ScInGa2O6 (P-3m1), P substituting for O (next to 1 Ga and 3 Sc), 1 in 18 / GGA-PBE / total spin moment ms of the cell: 1 μ_B / max. atomic spin moment ms: 0.305 μ_B
GeSi2N4 (P21/m), antimony at the germanium position (Sb_Ge), 1 of 4 replaced / GGA-PBEsol / total spin moment ms of the cell: 0.962 μ_B / max. atomic spin moment ms: 0.166 μ_B
ordered In0.25Ga0.5Al0.25As (P-4m2), cadmium at the indium position (Cd_In), 1 of 4 replaced / r2SCAN+D3(BJ) (remark: doubtful) / total spin moment ms of the cell: 0.265 μ_B / max. atomic spin moment ms: 0.029 μ_B
ordered AlSb0.25As0.75 (P-43m), neutral antimony vacancy (V_Sb), supercell of 32 atoms / PBEsol0 (remark: doubtful) / total spin moment ms of the cell: 0.500 μ_B / max. atomic spin moment ms: 0.024 μ_B
ordered CuAl0.5Ga0.5S2 (P-3m1), neutral fluorine at an interstitial site (F_i), supercell of 32 atoms / AM05 / total spin moment ms of the cell: 0.965 μ_B / max. atomic spin moment ms: 0.169 μ_B
MoSSe (P-3m1), bromine at the sulfur position (Br_S), 1 of 8 replaced / PBE+rVV10L (remark: doubtful) / total spin moment ms of the cell: 0.000 μ_B / max. atomic spin moment ms: 0.000 μ_B
wurtzite MgTe (P63mc), gallium at the magnesium position (Ga_Mg), 1 of 18 replaced / HSE (remark: doubtful) / total spin moment ms of the cell: 1 μ_B
Al3P2As (P3m1), neutral copper at an interstitial site (Cu_i), supercell of 24 atoms / GGA-PBE (remark: doubtful) / total spin moment ms of the cell: 0.202 μ_B / max. atomic spin moment ms: 0.015 μ_B
ordered Hg0.25Zn0.75S0.5Se0.5 (Amm2), antimony at the sulfur position (Sb_S) (next to 4 Zn), 12.5% Sb doping / GGA-PBEsol (remark: doubtful: a missing or small moment may come from starting with too little spin, or none) / total spin moment ms of the cell: 0.102 μ_B / max. atomic spin moment ms: 0.012 μ_B
CsAlO2 (Fd-3m), Ge substituting for Al, 1 in 8 / GGA-PBE / total spin moment ms of the cell: 0.926 μ_B / max. atomic spin moment ms: 0.147 μ_B
orthorhombic perovskite BaPbO3, nitrogen at the oxygen position (N_O) (4-fold site), 8.33% N doping / LAK / total spin moment ms of the cell: 1.042 μ_B / max. atomic spin moment ms: 0.720 μ_B
Y3ScO6 (R3), Ba substituting for Y (site 1 of 3), 1 in 9 / GGA-PBE / total spin moment ms of the cell: 1 μ_B / max. atomic spin moment ms: 0.201 μ_B
MgC2 (I4/mmm), boron at the carbon position (B_C), 1 of 16 replaced / LDA / total spin moment ms of the cell: 1 μ_B / max. atomic spin moment ms: 0.476 μ_B
ordered Mg0.5Cd0.5Te (P3m1), arsenic at the tellurium position (As_Te) (next to 3 Cd and 1 Mg), 1 of 18 replaced / HSEsol (remark: doubtful) / total spin moment ms of the cell: 1 μ_B
In3AlO6 (R3), Mo substituting for In (site 2 of 3), 1 in 12 / GGA-PBE / total spin moment ms of the cell: 2.926 μ_B / max. atomic spin moment ms: 2.254 μ_B
ordered Ge0.5Si0.5O2 (C2221), nitrogen at the oxygen position (N_O) (site 1 of 2), 6.25% N doping / PBE+D3(BJ) / total spin moment ms of the cell: 1 μ_B / max. atomic spin moment ms: 0.933 μ_B